Computed values

When a Hf atom (in C6H16HfN2; bonded to 2 N, and to 2 O of the surface) of the adsorbed product of the step O-Hf(NEtMe)3* + H → O-Hf(NEtMe)2* + HNEtMe (earlier: Hf(NEtMe)4 binds at O-H and loses NEtMe as HNEtMe) on α-cristobalite SiO2(101) with 4.9 Q³ silanols/nm² (adsorbed at an areal density of 0.61/nm²) is calculated with r²SCAN ΔSCF on r²SCAN+rVV10 geometries (remark: not checked against measurements; the product may have lower forms; about the mean of a spin-split line; less sure for a transition metal in a compound), the Hf 4f7/2 core-level shift with respect to Hf bound to 4 N in gas-phase TEMAH is 0.67 eV, the initial-state part of the Hf 4f7/2 shift (relative to Hf bonded to 4 N in gaseous Hf(NEtMe)4) is 1.17 eV and the final-state (screening) part of the Hf 4f7/2 shift (relative to Hf bonded to 4 N in gaseous Hf(NEtMe)4) is -0.50 eV. When a Hf atom (in C8H21HfN2O; bonded to 2 N and O, and to 2 O of the surface) of the adsorbed product of the step O-Hf(NEt2)3* + H2O → O-Hf(NEt2)2(OH)* + HNEt2 (earlier: Hf(NEt2)4 binds at O-H and loses NEt2 as HNEt2) on hydroxylated (-111) surface of monoclinic HfO2 with 2.3 terminal and 2.3 bridging OH groups per nm² (adsorbed at an areal density of 0.76/nm²) is calculated with PBEsol ΔSCF on r²SCAN+rVV10 geometries (remark: not checked against measurements; the product may have lower forms; less sure for a transition metal in a compound), the core-level Hf 4f7/2 binding-energy shift (relative to Hf bonded to 4 N in gaseous Hf(NEt2)4) is 0.79 eV. We ran PBEsol ΔSCF on r²SCAN+rVV10 geometries on a Hf atom (in Cl3Hf; bonded to 3 Cl, and to 2 O of the surface) of the adsorbed product of the step HfCl4 → HfCl3* + Cl* on bare Cu2O(111) (coverage 0.81 per nm²) (remark: not checked against measurements; another termination may be more stable; the surface is metastable, as it has a lower form; the product may have lower forms; less sure, as electrons probably drifted into a level that the hole pulls down; less sure for a transition metal in a compound) and found that its shift in Hf 4f7/2 core ionisation energy relative to hafnium attached to 4 Cl in HfCl4 gas is -2.70 eV. When a Hf atom (bonded to 4 Cl, and to 2 N of the surface) of intact adsorbed HfCl4 on amorphous Si3N4 with 4.3 NH2 and 4.3 NH per nm² (coverage 0.86 per nm²) is calculated with PBEsol ΔSCF on r²SCAN+rVV10 geometries (remark: not checked against measurements; one small patch, and a learned potential made the glass; the surface is metastable, as it has a lower form; less sure, as electrons probably drifted into a level that the hole pulls down; less sure for a transition metal in a compound), the shift in Hf 4f7/2 core ionisation energy relative to hafnium attached to 4 Cl in HfCl4 gas is -3.10 eV. When a Hf atom (bonded to 4 F, and to 2 Cl of the surface) of intact adsorbed HfF4 on (2×1)-reconstructed Si(100) surface with each dimer atom capped by one Cl (adsorbed at an areal density of 0.85/nm²) is calculated with HSE06 ΔSCF on r²SCAN+rVV10 geometries (remark: not checked against measurements; at best metastable, as a reacted form is lower; less sure, as electrons probably drifted into a level that the hole pulls down; less sure for a transition metal in a compound), the shift in Hf 4f7/2 core ionisation energy relative to hafnium attached to 4 F in HfF4 gas is -2.26 eV. When a Hf atom (in Cl3Hf; bonded to 3 Cl, and to Si of the surface) of the adsorbed product of the step Si-H* + HfCl4 → Si-HfCl3* + HCl on 4H-SiC(0001) with a full monolayer of hydrogen atop the surface silicon atoms (adsorbed at an areal density of 1.02/nm²) is calculated with PBEsol ΔSCF on r²SCAN+rVV10 geometries (remark: not checked against measurements; the product may have lower forms; less sure for a transition metal in a compound), the shift in Hf 4f7/2 core ionisation energy relative to hafnium attached to 4 Cl in HfCl4 gas is -1.94 eV. We ran PBEsol ΔSCF on r²SCAN+rVV10 geometries on a Hf atom (bonded to 12 C) of gaseous bis(cyclopentadienyl)dimethylhafnium (HfCp2Me2) (isolated molecule) (remark: its lab check passed, but lacked some of these elements; less sure for a transition metal in a compound) and found that its shift in Hf 4f7/2 core ionisation energy relative to hafnium attached to 4 Cl in HfCl4 gas is -3.10 eV.